Simulation summary

rhombohedral Sc2GeTe in R3m by SG4 => energy of formation -1.01 eV per atom
trigonal CaMg5P4 in P-3m1 by PET-MAD-S 1.6 (machine-learned potential) => energy of formation -0.96 eV per atom
Pb3Zn2S3Te2 in R3m by vdW-DF (remark: doubtful: it includes the strain energy of another functional's geometry) => energy of formation -0.49 eV per atom
Ti4Ni4In2BiSb in I-4 by PBEsol => energy of formation -0.44 eV per atom
TaW3B4 in Pmm2 by r²SCAN => energy of formation -0.50 eV per atom
trigonal Sc5FeTe6 in P-31m by PBEsol => energy of formation -1.00 eV per atom
hexagonal ScHfTi4 in P-6 by r²SCAN+SOC => energy of formation 0.04 eV per atom
CaCN2 in R-3m by PET-MAD-S 1.6 (machine-learned potential) => energy of formation -1.08 eV per atom [lab value: formation enthalpy = -84 kcal/mol, or -0.911 eV/atom (298 K)]
rhombohedral Ag2RuBr6 in R-3 by TM (remark: doubtful: it includes the strain energy of another functional's geometry) => energy of formation -0.45 eV per atom
Ba3SrZn2As2Sb2 in Pm by rev-vdW-DF2 (remark: doubtful: it includes the strain energy of another functional's geometry) => energy of formation -0.89 eV per atom
tetragonal Mg2PtSi2 in P4/mbm by r²SCAN+SOC => energy of formation -0.50 eV per atom
tetragonal Pd2ZnAl in P4/mmm by HSE06 => energy of formation -0.90 eV per atom
rhombohedral Y3ScO6 in R-3 by LDA (remark: doubtful: it includes the strain energy of another functional's geometry) => energy of formation -3.96 eV per atom
Cs4Cd2SnSi in Amm2 by r²SCAN => energy of formation -0.19 eV per atom
tetragonal Y2AuO2 in I4/mmm by optB88-vdW => energy of formation -2.91 eV per atom
monoclinic Cd7S4TeSe2 in Cm by SevenNet-l3i5 (machine-learned potential) => energy of formation -0.61 eV per atom
tetragonal AgCa2GaSe4 in I-42m by PBEsol => energy of formation -1.03 eV per atom
Ba3Mg2Cu2P4 in P-3m1 by PET-MAD-S 1.6 (machine-learned potential) => energy of formation -1.01 eV per atom
trigonal PtZr3SSe7 in P3m1 by rVV10 => energy of formation -1.12 eV per atom
cubic Y2IrRh in Fm-3m by HSE06 (remark: doubtful: it includes the strain energy of another functional's geometry) => energy of formation -1.00 eV per atom
Al5Ga in Cmmm by r²SCAN+D3(BJ) => energy of formation 0.03 eV per atom
monoclinic ordered Mg0.5Cd0.5Se in Cm by SOGGA => energy of formation -0.82 eV per atom
Hf4InGa in C2/m by LDA (remark: doubtful: it includes the strain energy of another functional's geometry) => energy of formation -0.27 eV per atom
CuIn4AlS8 in P-42m by r²SCAN+D3(BJ)-ATM => energy of formation -0.86 eV per atom